1. SiH2(NEt2)2 adsorbed on α-cristobalite SiO2(101) with 4.9 single silanols per nm², adsorbed as the whole molecule, 0.61 per square nanometre: r²SCAN+rVV10 deformation energy of the surface 0.22 eV, deformation energy of the adsorbate 0.11 eV, interaction energy of the deformed adsorbate and surface -1.37 eV, nonlocal dispersion term of the adsorption energy -0.48 eV
2. SiMe2Cl2 adsorbed on bare TiN(100), adsorbed as the whole molecule, 0.86 per square nanometre: r²SCAN+rVV10 (remark: partly dissociated, with a bond stretched by over 18%; at best metastable, as a reacted form is lower in r2SCAN+rVV10) deformation energy of the surface 0.82 eV, deformation energy of the adsorbate 3.91 eV, interaction energy of the deformed adsorbate and surface -6.34 eV, nonlocal dispersion term of the adsorption energy -0.62 eV
3. GaMe3 adsorbed on bare monoclinic HfO2(-111), coverage 0.76 per nm², intact: r²SCAN+rVV10 deformation energy of the surface 0.37 eV, deformation energy of the adsorbate 0.66 eV, interaction energy of the deformed adsorbate and surface -2.63 eV, nonlocal dispersion term of the adsorption energy -0.43 eV
4. H2O on a fluorinated rutile TiO2(110) slab with 5.2 terminal and 5.2 bridging F per square nanometre, adsorbed as the whole molecule, 0.87 per square nanometre: r²SCAN+rVV10 (remark: the surface is metastable, as it has a lower form) deformation energy of the surface 0.93 eV, deformation energy of the adsorbate 0.01 eV, interaction energy of the deformed adsorbate and surface -1.51 eV, nonlocal dispersion term of the adsorption energy -0.16 eV, zero-point energy change on adsorption 0.14 eV, highest harmonic wavenumber of the adsorbate 3625 cm-1